Simulation summary

formula, symmetry, case, theory, remark, result
amorphous Ta2O5 with 4.7 OH per nm², -, "surface O atom (bonded to 2 H and Ta; donating an H bond to Cl, donating an H bond to O; 1.1 Å below the adsorbate-free surface's top heavy atom) beside reacted SiMe3Cl (split into C3H9Si (on O) and Cl (with no bond to the surface)), coverage 0.79 per nm²", PBEsol ΔSCF on r2SCAN+rVV10 geometries, "its lab check passed, but had no case like this; one small patch, and a learned potential made the glass; the surface is metastable, as it has a lower form; other products may be lower", "O 1s core ionization energy (relative to the vacuum level of the surface with no adsorbate, calibrated using one experimental peak) 537.44 eV; O 1s binding energy shift relative to the substrate peak 2.10 eV"
wurtzite AlN, P63mc, "interstitial As, neutral, 1 unpaired electron, 1e20 defects/cm³, averaged over directions", r2SCAN + T-matrix and Boltzmann transport, this method missed its lab check; leaves out scattering by the defect's spin or reorientation, suppression of the phonon thermal conductivity at 300 K 71 %; Δ(1/κ) at 300 K 7.0 m K/kW
beta-Ga2O3, C2/m, "F on O's site next to Li on Ga's site, charge +1, spin 1, on the Ga site with 4 O at a mean 1.84 Å and the O site with 3 Ga at a mean 1.91 Å, about Cs symmetry, nucleus: Ga with 4 O at 1.83 to 1.86 Å, 3.27 Å from the atom with the most spin", PBEsol on HSE06 geometries, the isotropic part lacks core polarization, Fermi contact term for ⁶⁹Ga -24.6 MHz; axial hyperfine coupling constant b of ⁶⁹Ga (with A∥ = a + 2b) 0.64 MHz
Si2CN4, Aea2, Ir on Si's site, r2SCAN with HSE06 band edges, such peaks were too low in GaN, photoluminescence peak energy for radiative recombination of a conduction-band electron with the defect in charge state 0 2.29 eV
hydroxylated hexagonal La2O3(0001) with a surface OH concentration of 10.0 × 10¹⁴ cm⁻², -, "surface O atom (bonded to 3 La, and to Hf of the adsorbate; 0.3 Å below the adsorbate-free surface's top heavy atom) beside the adsorbed product of the step O-Hf(NEtMe)3* + H2O → O-Hf(NEtMe)2(OH)* + HNEtMe (earlier: Hf(NEtMe)4 binds at O-H and loses NEtMe as HNEtMe), θ = 0.83 nm⁻²", r2SCAN ΔSCF on r2SCAN+rVV10 geometries, "its lab check passed, but had no case like this; one of several forms of this termination; the surface is metastable, as it has a lower form; the substrate's O line converged slowly; the product may have lower forms", O 1s initial-state shift vs. the substrate line 0.07 eV
adsorbate-free GaN(10-10), -, "one impact of a neutral 15 eV Ar atom, θ = 0°, impact parameters 1.79 Å to the topmost N and 1.80 Å to Ga 0.3 Å below the top, T = 0 K, depth z positive into the slab from the highest host atom, z < 0 above it", r2SCAN molecular dynamics, "one trajectory, not a mean", kinetic energy (KE) of the substrate atoms at a simulation time of 63.2 fs 5.38 eV; kinetic energy (KE) of the substrate atoms at a simulation time of 79.8 fs 2.79 eV; kinetic energy (KE) of the substrate atoms at a simulation time of 93.9 fs 2.67 eV; kinetic energy (KE) of the substrate atoms at a simulation time of 107.9 fs 4.21 eV; kinetic energy (KE) of the substrate atoms at a simulation time of 121.9 fs 4.37 eV; kinetic energy (KE) of the substrate atoms at a simulation time of 163.3 fs 5.31 eV
amorphous In-Ga-Zn-O (In:Ga:Zn = 5:1:6), -, "O atom (bonded to 2 In and 1 Zn; to 3 In and 1 Zn without the defect; 2.80 Å from the defect) at an O vacancy with one H 2.4 Å away (charge -1; as H on metal; the missing O was bonded to 1 In and 2 Zn; the metals nearest to the vacant site are Zn at 1.5 Å, Zn at 1.6 Å, In at 2.4 Å, Zn at 2.8 Å and Zn at 2.9 Å)", LAK on r2SCAN geometries, "such values missed their lab check; a learned potential made the glass; it may ionize in a larger cell; metals trap two of the electrons, and in HSE06 such forms are almost never as stable as charge +1; the sign means little, as η is near 1", electric quadrupole coupling constant C_Q of the O-17 nucleus 2.11 MHz
F-covered amorphous HfO2 (6.7 F atoms/nm²), -, "ligand transfer F* + Sn(acac)2 → acac* + SnF(acac), which hands acac to a top Hf atom (originally bonded to 5 F and 1 O), lateral cell area of 1.19 nm²", r2SCAN+rVV10, "this method missed its lab check on barriers; a higher saddle may lie on the way; a lower path may exist; a more strongly bound state lies off this path; one patch of a glass that a learned potential made; the saddle may be that of another motion; the surface is metastable, as it has a lower form", "Ea,overall (largest rise from any state to a later one, incl. desorption) 1.05 eV"
(101) face of alpha-cristobalite SiO2 carrying 4.9 hydroxyls per square nanometre as single silanols, -, "O atom (in C12H29O4Zr; bonded to H, C and Zr; donating an H bond to O) of reacted Zr(OiPr)4 (turned into C12H29O4Zr (with H from the slab, on O)), θ = 0.61 nm⁻²", PBEsol ΔSCF on r2SCAN+rVV10 geometries, "its lab check passed, but had no case like this; other products may be lower", "O 1s core ionization energy (relative to the vacuum level of the surface with no adsorbate, calibrated using one experimental peak) 538.32 eV; O 1s binding energy shift relative to the substrate peak 0.38 eV"
cubic Sc2O3, Ia-3, Br on O's site, HSE06 hybrid DFT, -, "shortest Br–Sc separation, defect charge +1 2.42 Å; distance of the Br atom from the lattice site, charge +1 0.36 Å; shortest Br–Sc separation, defect charge 0 2.42 Å; distance of the Br atom from the lattice site, charge 0 0.37 Å; shortest Br–Sc separation, defect charge -1 2.43 Å; distance of the Br atom from the lattice site, charge -1 0.35 Å"
amorphous In-Ga-Zn-O (In:Ga:Zn = 4:2:3), -, "In atom (neighbours O at 2.05, 2.06, 2.12, 2.22 and 2.22 Å; nearest metal Zn at 3.11 Å; 2.44 Å from the defect) at an O vacancy with one H 2.8 Å away (charge 0; as H on metal; the missing O was bonded to 2 In and 1 Ga; the metals nearest to the vacant site are Ga at 1.8 Å, Ga at 2.3 Å, In at 2.4 Å, Zn at 2.5 Å and In at 2.9 Å)", LAK on r2SCAN geometries, not checked against measurements; a learned potential made the glass; it may ionize in a larger cell; the isotropic part lacks core polarization; this form is never the stable one in HSE06, a_iso(¹¹⁵In) -46.4 MHz; ¹¹⁵In hyperfine interaction along the principal axis of weakest coupling -43.2 MHz; ¹¹⁵In A-tensor principal value (middle by absolute value) -47.0 MHz; principal ¹¹⁵In hyperfine coupling constant of greatest magnitude -48.9 MHz
non-crystalline Ga-Zn oxide of metal composition Ga:Zn = 1:1, -, "O atom (bonded to 1 Ga and 2 Zn; 3.11 Å from the defect) at an O vacancy holding one H (charge -1; as H on metal; the missing O was bonded to 2 Ga and 1 Zn; nearest metals Ga at 1.8 Å, Ga at 1.8 Å, Zn at 2.4 Å, Zn at 3.0 Å and Zn at 3.3 Å)", HSE06 on r2SCAN geometries, such values missed their lab check; a learned potential made the glass; metals trap two of the electrons, electric quadrupole coupling constant C_Q of the O-17 nucleus 3.95 MHz
amorphous In-Ga-Zn-O (In:Ga:Zn = 3:1:1), -, "O atom (neighbours In at 2.06 Å (which has 6 O), In at 2.07 Å (5 O), In at 2.14 Å (5 O)), undefected host, quenched structure no. 6, broadening width 1 eV, energies corrected to reproduce the experimental peak in ZnO", r2SCAN with half a core hole, not checked against measurements; a learned potential made the glass, oxygen K-edge photoabsorption cross section at peak 1 of 3 1.17 Mb; O K-edge XAS peak cross-section (peak 2 of 3) 0.59 Mb; O K-edge absorption cross section at the 3rd of 3 peaks 0.66 Mb
bare Mo(110), -, "C atom (bonded to O and Cr; one of 3 alike) of intact adsorbed Cr(CO)6, coverage 0.89 per nm²", r2SCAN ΔSCF on r2SCAN+rVV10 geometries, not checked against measurements, "C 1s CLS with the bare substrate's work function added, vs. gaseous Cr(CO)6 (C site bonded to O and Cr) -2.82 eV; initial-state part of the C 1s shift (relative to C bonded to O and Cr in gaseous Cr(CO)6, after adding the adsorbate-free surface's work function) -0.22 eV; final-state (screening) part of the C 1s shift (relative to C bonded to O and Cr in gaseous Cr(CO)6, after adding the adsorbate-free surface's work function) -2.60 eV"
non-crystalline In-Ga oxide of metal composition In:Ga = 1:2, -, "O atom (bonded to 3 Ga at 1.84 to 1.92 Å), undefected host, quenched structure no. 5", LAK on r2SCAN geometries, such values missed their lab check; a learned potential made the glass, electric quadrupole coupling constant C_Q of the O-17 nucleus -3.34 MHz
a free-standing (010) film of 5 cation layers cut from antipolar orthorhombic (Pbca) Hf0.5Zr0.5O2, -, "indexed on a 10.0 × 5.2 × 5.1 Å cell, Hf and Zr in alternate planes, bare", LDA on r2SCAN+rVV10 geometries, not checked against measurements; it may have no barrier to the lower form; only metastable, surface energy γ (mean of both faces) 1.9 J m-2; relative energy with the bulk monoclinic (P21/c) phase set to zero 637.9 meV per cation; magnitude of the vacuum-level offset between the two faces 0.80 eV